Computed values

Calculations on full-Heusler LiIrGa₂ (J ⟂ [11̄0] within the (110) surface plane, single crystal, Fuchs-Sondheimer-type diffuse surfaces with p = 0) with r2SCAN + a Boltzmann size-effect model (remark: not checked against measurements; its bulk resistivity comes from a calculation that missed its lab check) yield a line resistivity at 295 K (5 nm CD, aspect ratio 1) of 35.9 μΩ-cm, a line resistivity at 295 K (10 nm CD, aspect ratio 1) of 26.5 μΩ-cm and a line resistivity at 295 K (20 nm CD, aspect ratio 1) of 21.8 μΩ-cm.
Calculations on the reaction Ru(EtCp)2 → C14H17Ru* + H* (by C-H scission; Ru(EtCp)2 = bis(ethylcyclopentadienyl)ruthenium) at a full inhibitor layer of hexamethyldisilazane (bound by SiMe3(NHSiMe3) → Si2C6H18N* + ½ H2; 1.9 per nm²) on bare Ru(0001) (1.57 nm² cell) with r2SCAN+rVV10 (remark: not checked against measurements) yield a TS energy relative to separated reactants of 0.22 eV, an activation barrier relative to the adsorbed state of 0.93 eV, a transition-state energy difference between the inhibited and uninhibited surfaces (inhibited − uninhibited, each at its best site) of 2.51 eV and an E(adsorbed products) − E(separated reactants) of -0.21 eV.
With LAK on r2SCAN geometries, we obtain for an O atom (bonded to 2 In, 1 Ga and 1 Zn; 3.77 Å from the defect) at an O vacancy holding two H (charge 0; as two H on metals; the missing O was bonded to 1 In, 1 Ga and 2 Zn; nearest metals Ga at 1.9 Å, Zn at 2.2 Å, In at 2.4 Å, Zn at 2.5 Å and Ga at 3.5 Å) in amorphous InGaZnO4 (cooled at 3 K/ps) (remark: such values missed their lab check; a learned potential made the glass) a C_Q (e²qQ/h) of ¹⁷O of -2.48 MHz.
Calculations on the reaction O-H* + Hf(MeCp)2Me(OMe) → O-Hf(MeCp)2Me* + MeOH (Hf(MeCp)2Me(OMe) = methoxo(methyl)bis(methylcyclopentadienyl)hafnium) on amorphous WO₃, OH coverage 4.1 nm⁻² (native WOx model) (slab cell with a surface area of 1.46 nm²) with HSE06-D3(BJ)//r2SCAN+rVV10 (remark: not checked against measurements; one patch of a glass that a learned potential made) yield an E(adsorbed products) − E(separated reactants) of -1.62 eV, a net reaction energy with reactants and products at infinite separation of -1.15 eV and a byproduct desorption energy, E_des of 0.47 eV.
Calculations on aqueous [Y(NH3)(OH)(H2O)6]²⁺ (dodecahedral, singlet) with ωB97M-V/SMD//B3LYP-D4 with no outer waters yield an IAO charge on Y of 1.42 e, an intrinsic atomic orbital charge on the ammonia ligand of 0.19 e, an average intrinsic atomic orbital (IAO) charge per coordinated water molecule of 0.16 e, a sum of IAO atomic charges over the OH ligand of -0.59 e and an intrinsic atomic orbital (IAO) charge of the most positive hydrogen of 0.434 e.
Calculations on As_Ge at the (111) intrinsic stacking fault in germanium (Ge) [Fd3̄m] (charge state +1) with PBEsol on rescaled r2SCAN geometries (VASP) (remark: not checked against measurements) yield a segregation energy at the site closest to the fault plane (negative = bound) of -0.032 eV.
Calculations on the gas-phase dissociative ionization e⁻ + MoCp(NO) → MoCp + NO⁺ + 2 e⁻ with PBE0-D3(BJ)//ωB97X-D3(BJ) (remark: not checked against measurements; a ground state's spin is unsure) yield a thermodynamic energy threshold E_thr at 0 K of 13.07 eV.
Calculations on gaseous ReCl4 (name: rhenium tetrachloride) with ωB97X-D3(BJ) yield a distance from central Re to ligand Cl of 2.231 Å, a smallest ∠(Cl–Re–Cl) of 93 deg and a max. bond angle Cl-Re-Cl of 118 deg.
Calculations on the gas-phase reaction Si(CH3)3(N(C(CH3)(NCH3))(CH3)) → Si(CH3)3(N(C(CH3)(N))(CH3)) + CH3 with CCSD(T)//PBE0-D3(BJ) yield an enthalpy of reaction at 298 K of 316.5 kJ mol⁻¹.
Calculations on a copper interstitial defect in sapphire (aluminum oxide) (atoms exchanged with reservoirs of the pure elements) with r2SCAN with HSE06 band edges (remark: a lower state may be missing; not checked against measurements) yield an E_form (EF at midgap) of 5.85 eV and a lowest-formation-energy charge state at midgap of 1 e.
Calculations on an intermediate of the gas-phase protolysis Ti(N(CH3)2)3Cp + HCl → Ti(N(CH3)2)2CpCl + HN(CH3)2 (singlet, whose only reacting bonds are the old Ti-N and the new H-N, off the path) with ωB97X-D3(BJ) yield a relative entropy at 298 K and 1 bar (vs. separated reactants) of -159.1 J/(mol K) and a net Hirshfeld charge on the first reactant moiety of 0.48 e.
Calculations on the ligand transfer F* + AlCl(CH3)2 → CH3* + AlFCl(CH3), which hands CH3 to a top Hf atom (originally bonded to 5 F and 3 O; already with 2 CH3 in place of as many F) on F-terminated m-HfO₂(1̄11) (18.3 F nm⁻²) (A = 1.31 nm² per surface cell) with rev-vdW-DF2//r2SCAN+rVV10 (remark: not checked against measurements; the starting surface has a lower form; the surface is metastable, as it has a lower form) yield an adsorption energy E_ads prior to reaction, with negative values for exothermic adsorption of -1.12 eV.
Calculations on a hydrogen interstitial defect adjacent to interstitial carbon in 4H-silicon carbide [P6₃mc] (4H, q = -1, C site (4 × Si at 1.88–1.90 Å)) with r2SCAN yield a Bader charge of one C atom 0.5 Å from the defect center of -1.32 e, a Bader charge of one C atom 1.7 Å from the defect center of -1.98 e, a Bader charge of one Si atom 1.9 Å from the defect center of 2.75 e, a Bader charge of one Si atom 2.0 Å from the defect center of 2.79 e, a Bader charge of one Si atom 2.2 Å from the defect center of 2.75 e and a Bader charge of one C atom 2.2 Å from the defect center of -2.71 e.
With r2SCAN+rVV10, we obtain for the reaction O-SiMe2(NMe2)* + HCOOH → O-SiMe2(O2CH)* + HNMe2 (co-reactant's ligand exchange; following O-H* + SiMe2(NMe2)2 → O-SiMe2(NMe2)* + HNMe2; the grafted Si is bonded to one O of the surface) on SiO₂(101) surface (α-cristobalite) bearing 4.9 OH/nm² as single silanols (lateral cell area of 1.63 nm²) (remark: not checked against measurements) an E_ads of the unreacted molecule (negative = bound) of -0.27 eV, a net reaction energy including product desorption, from separated reactants to separated products of -0.46 eV, a reaction energy to the adsorbed product state, referenced to the separated reactants, before desorption of -0.76 eV and an E_des (product) of 0.30 eV.
Calculations on niobium trialuminide (NbAl₃) [I4/mmm] (D022 structure, in tension along [110], other stresses relaxed) with r2SCAN yield a transverse strain ε_[001] under an applied tensile strain of 1% of -0.2 %, a transverse strain ε_[001] under an applied tensile strain of 2.5% of -0.4 %, a transverse strain ε_[001] under an applied tensile strain of 5% of -0.8 %, a transverse strain ε_[001] under an applied tensile strain of 7.5% of -1.2 %, a transverse strain ε_[001] under an applied tensile strain of 10% of -1.7 % and a transverse strain ε_[001] under an applied tensile strain of 12.5% of -2.1 %.
With ωB97M-V without VV10//ωB97X-D3(BJ), we obtain for gaseous Ru(allyl) (name: (allyl)ruthenium) (remark: not checked against measurements) a mean electronic polarisability at zero frequency of 10.6 Å3.